First-principles data

Q: What does r²SCAN0 give for Rb2Mg8YLuSb8 [C2/m] (+2% biaxial strain in the (001) plane, other dimensions held)?
A: The calculated smallest valence-to-conduction band gap at the same k-point is 1.872 eV.

Task: estimate the GFN1-xTB (tight binding) result for Ti3V3C2N4 [C2/m] (-1.2% biaxial strain in the (001) plane).
Answer: volume per atom 8.5 Å^3/atom

Q: What does GFN1-xTB (tight binding) give for AlB5N6 [R32] (-2% biaxial strain in the (0001) plane)?
A: The calculated smallest valence-to-conduction band gap at the same k-point is 2.282 eV.

Task: estimate the MACE-MPA-0+D3(BJ) (machine-learned potential) result for KCuH2O2 [C2] (remark: without LO-TO splitting).
Answer: highest optical phonon frequency at Γ 3512 cm^-1